First-principles data

* HfZr2CN2 (space group No. 164): GGA-PBE (remark: doubtful: it includes the strain energy of another functional's geometry) formation energy -1.55 eV per atom
* strontium manganese phosphide (SrMn2P2) (space group No. 164), (11-20) facet, 3.8 Å thick: GGA-PBEsol ⟨dNN⟩ 2.370 angstrom, slab thickness d between the centres of the outermost atoms 2.263 angstrom, shortest interatomic contact 2.225 angstrom